First-principles data

Ti2SSeTe2 (R3m) (same cell size and shape as Mo2SSeTe2) was studied in HSE06+D3(BJ), where its theoretical band gap Eg equals 0.00 eV.

Within PBEsol, NbRu2Al (Fm-3m) is found to have a theoretical band gap Eg of 0.00 eV.

Within HSE06, La4Ge2SSe (Cmmm) (at 0.5 GPa) is found to have a theoretical band gap Eg of 0.00 eV.

Within HSE06, BaLaNaS3 (Cmcm) is found to have a theoretical band gap Eg of 2.94 eV.

SrLaGaO4 (I4mm) was studied in GW (G0W0 from r²SCAN), where its theoretical band gap Eg equals 5.10 eV.

Within PBEsol+SOC, Ag2CuIn (P4/mmm) is found to have a theoretical band gap Eg of 0.00 eV.

Within GW (G0W0 from HSE06), Pb3ZnSSe3 (Amm2) (at 0.5 GPa) is found to have a theoretical band gap Eg of 0.99 eV.

Zr3TiC2Sn2 (P3m1) (+2.4% uniaxial strain parallel to [11-20]) was studied in r2SCAN, where its theoretical band gap Eg equals 0.00 eV.

Within HSE06, Pt7Al (Fm-3m) is found to have a theoretical band gap Eg of 0.00 eV.

Zr3ScS4 (Pm-3m) was studied in HSE06, where its theoretical band gap Eg equals 0.00 eV.

Within HSE06, CaNaAuGeS4 (C2) ((010) biaxial strain, ε = -4.5%) is found to have a theoretical band gap Eg of 2.54 eV.

La4BiSbSe2 (P2/m) was studied in r2SCAN, where its theoretical band gap Eg equals 0.00 eV.